DFT results

Q: What does r2SCAN+rVV10 shifted to the HSE06 gap give for C18H15ClO4 in P21, monoclinic?
A: The index of refraction for 589 nm light polarized perpendicular to the bc-plane is 1.68, the nb(589 nm) is 1.73 and the nc(589 nm) is 1.87.

Task: estimate the r2SCAN result for ZnO in P3m1, trigonal.
Answer: effective mass of holes in the a–b plane 1.7 mₑ and mh* along c 3.1 mₑ
In the lab, ZnO (P63mc) shows a hole mass of 0.59 m_e (in the basal plane, polaron mass). In the lab, ZnO (wurtzite, P63mc) shows a hole mass of 0.59 m_e (along c, 300 K).

Task: estimate the r2SCAN result for PdRb2F6 in P63mc, hexagonal.
Answer: effective mass of conduction electrons within the a–b plane 6.0 mₑ

Q: What does r2SCAN give for In2BiCaO6 in R3, rhombohedral?
A: The effective mass of conduction electrons within the a–b plane is 0.62 mₑ and the electron effective mass me* along the c direction is 0.83 mₑ.